DFT results

Calculations on Ge(PO4)(OH) (space group P21/c) with r2SCAN meta-GGA yield a ΔHf of -1.93 eV atom⁻¹.

Calculations on monoclinic Li2NpPuS4 (space group P2/m, #10) with r2SCAN meta-GGA yield a ΔHf of -1.91 eV atom⁻¹.

Calculations on monoclinic Ni2GeSe3 (space group Cc, #9) with r2SCAN meta-GGA yield a ΔHf of -0.21 eV atom⁻¹.

Calculations on Ti6WIr5 (space group Cmmm) with r2SCAN meta-GGA yield a ΔHf of -0.83 eV atom⁻¹.

Calculations on Cs2MnCl4F2 (space group I4/mmm) with r2SCAN+U+rVV10 yield a ΔHf of -2.09 eV atom⁻¹.

In experiments on AgReO4 (I41/a), the formation enthalpy is -176 kcal/mol (298 K). With r2SCAN meta-GGA, we obtain for orthorhombic AgReO4 (space group Pmn2_1, #31) a ΔHf of -1.38 eV atom⁻¹.

With r2SCAN+U, we obtain for monoclinic NiP4O11 (space group P2_1/c, #14) a ΔHf of -2.23 eV atom⁻¹.

Calculations on tetragonal MnNi15As4 (space group P4/mmm, #123) with r2SCAN meta-GGA yield a ΔHf of -0.14 eV atom⁻¹.

With r2SCAN+U, we obtain for triclinic MnV(PO4)2(OH)2 (space group P-1, #2) a ΔHf of -2.10 eV atom⁻¹.

With r2SCAN+rVV10, we obtain for triclinic RbTl2CeI8 (space group P-1, #2) a ΔHf of -1.06 eV atom⁻¹.

With r2SCAN meta-GGA, we obtain for LaCoNiGe2 (space group I-4m2) a ΔHf of -0.64 eV atom⁻¹.

Calculations on orthorhombic Hf2Cu2Sn (space group Cmmm, #65) with r2SCAN meta-GGA yield a ΔHf of -0.26 eV atom⁻¹.

With r2SCAN meta-GGA, we obtain for rhombohedral BaCa2MgZn4 (space group R-3m, #166) a ΔHf of -0.13 eV atom⁻¹.

Calculations on orthorhombic Sc3IrGa2AlGe2 (space group Amm2, #38) with r2SCAN meta-GGA yield a ΔHf of -0.89 eV atom⁻¹.

Calculations on LiZn2Mn3O8 (space group C2/m) with r2SCAN+U yield a ΔHf of -1.95 eV atom⁻¹.

With r2SCAN meta-GGA, we obtain for orthorhombic Ca3O2(AsO4) (space group Cmc2_1, #36) a ΔHf of -2.52 eV atom⁻¹.

Calculations on hexagonal Ba5Al5Pb (space group P-6m2, #187) with r2SCAN meta-GGA yield a ΔHf of -0.44 eV atom⁻¹.

With r2SCAN meta-GGA, we obtain for tetragonal PdPtZn (space group I4mm, #107) a ΔHf of -0.46 eV atom⁻¹.

With r2SCAN meta-GGA, we obtain for CoRhIr (space group Imm2) a ΔHf of 0.06 eV atom⁻¹.

With r2SCAN meta-GGA, we obtain for Sc2RhGa3 (space group P63/mmc) a ΔHf of -0.81 eV atom⁻¹.

Calculations on monoclinic Au2P2S6 (space group C2/m, #12) with r2SCAN+rVV10 yield a ΔHf of -0.14 eV atom⁻¹.

Calculations on monoclinic Th4GeAsTe2 (space group P2/m, #10) with r2SCAN+rVV10 yield a ΔHf of -1.31 eV atom⁻¹.

Calculations on monoclinic TiMn2Pt8 (space group C2/m, #12) with r2SCAN meta-GGA yield a ΔHf of -0.62 eV atom⁻¹.

With r2SCAN+rVV10, we obtain for Na5Ce3Te8 (space group R-3m) a ΔHf of -1.35 eV atom⁻¹.

Calculations on tetragonal Ba2AuGa7 (space group P-4m2, #115) with r2SCAN meta-GGA yield a ΔHf of -0.53 eV atom⁻¹.

Calculations on rhombohedral La2Ni15Ag2 (space group R-3m, #166) with r2SCAN meta-GGA yield a ΔHf of -0.06 eV atom⁻¹.

With r2SCAN meta-GGA, we obtain for monoclinic Rb2SrCu3F12 (space group C2/m, #12) a ΔHf of -2.50 eV atom⁻¹.

With r2SCAN+U, we obtain for monoclinic Cs2K4Fe2O5 (space group C2/m, #12) a ΔHf of -1.49 eV atom⁻¹.

With r2SCAN meta-GGA, we obtain for PdAu6Ga (space group I4/mmm) a ΔHf of -0.11 eV atom⁻¹.

With r2SCAN meta-GGA, we obtain for tetragonal Ba3Sr4Mg (space group P4/mmm, #123) a ΔHf of -0.01 eV atom⁻¹.

With r2SCAN meta-GGA, we obtain for cubic Ta6VAl (space group Pm-3, #200) a ΔHf of -0.09 eV atom⁻¹.

With r2SCAN meta-GGA, we obtain for tetragonal Ba2Pd3PtGa4 (space group P-4m2, #115) a ΔHf of -0.74 eV atom⁻¹.